formula  symmetry  method  magnetic moment per atom [Bohr magnetons per atom]
Sc7Rh2Te2  #44  r²SCAN  0.00